A top Al atom (originally bonded to 3 F and 3 O) carrying 1 Me2amd (the surface has 1 F fewer; Me2amd = N,N'-dimethylacetamidinate) on fluorinated α-Al2O3(0001), with 10.2 F per nm² (in a rebuilt form of the surface, 1.37 nm² cell) was studied in r2SCAN+rVV10 (remark: the surface has many rebuilt forms, and lower ones may exist), where its displacement of the Al atom away from the surface equals 0.10 angstrom and its no. of Al-surface bonds left equals 5.